FrRb3TeSe [I212121, orthorhombic]
functional: DFT-PBEsol
calculated band gap: 1.53 eV

WMoSiGe3 [Cm, monoclinic], uniaxial strain ∥ [100]: +1%
functional: hybrid DFT (HSE06)
calculated band gap: 0.00 eV

MgZnSeTe [R3m, rhombohedral], (0001) biaxial strain, ε = -0.8%
functional: DSH
calculated band gap: 2.86 eV

V3Re5 [P4/mmm]
functional: DFT (LDA)
calculated band gap: 0.00 eV

Rb2Pb2STe2 [C2/m, monoclinic]
functional: PBE0
calculated band gap: 2.05 eV

LaBi2O4Br [P4/mmm, tetragonal], at the lattice parameters of YBi2O4Br
functional: rev-vdW-DF2
calculated band gap: 1.17 eV

Au2ZnSb [R3m, rhombohedral]
functional: DFT-PBEsol
calculated band gap: 0.00 eV

Y2InC [R-3m]
functional: DFT-PBEsol
calculated band gap: 0.00 eV

ilmenite-type CuVO3 [R-3, rhombohedral]
functional: DFT-PBEsol
calculated band gap: 0.65 eV

Cu2TeBr6 [R-3]
functional: HSE06+D3
calculated band gap: 2.49 eV

CaCuIn2 [Cmcm, orthorhombic], under 0.5 GPa
functional: HISS
calculated band gap: 0.00 eV

Hf2Ti2C [P-3m1, trigonal], at the lattice parameters of Hf2Ti2O
functional: hybrid DFT (HSE06)
calculated band gap: 0.00 eV

SnSi2 [I-4m2, tetragonal]
functional: TASK
calculated band gap: 0.63 eV

In3GaP2As2 [Amm2, orthorhombic], [100]–[010] shear strain: +2.25%
functional: DFT (r2SCAN)
calculated band gap: 0.42 eV

Pb2ZnSSe2 [Imm2, orthorhombic]
functional: r2SCAN+SOC
calculated band gap: 1.03 eV

magnesium boronitride [P4/mmm, tetragonal], uniaxial strain ∥ [110]: -2.4%
functional: DFT (r2SCAN)
calculated band gap: 0.71 eV

wurtzite InSb [P63mc]
functional: HSEsol
calculated band gap: 0.16 eV
expt.: InSb (ZnS type, F-43m): band gap = 0.17 eV (298 K)

Mg2HfTiO6 [R3, rhombohedral]
functional: DD-r2SCANH
calculated band gap: 6.68 eV

YGaH6 [R-3m, rhombohedral], (0001) biaxial strain, ε = -1%
functional: DFT (LDA)
calculated band gap: 0.00 eV

Cs2PbBr4 [C2/m, monoclinic]
functional: DD-RSH-CAM
calculated band gap: 4.96 eV

YRh2B2 [Fddd, orthorhombic], at the lattice parameters of CaRh2B2
functional: hybrid DFT (HSE06)
calculated band gap: 0.00 eV

ZrNi2Si2 [I4/mmm], -0.75% uniaxial strain along [001]
functional: hybrid DFT (HSE06)
calculated band gap: 0.00 eV

Cd2HgZn3S6 [P3m1, trigonal]
functional: EV93
calculated band gap: 1.50 eV

CdBe7S5Se3 [P3m1, trigonal], (0001) biaxial strain, ε = +1.5%
functional: hybrid DFT (HSE06)
calculated band gap: 3.02 eV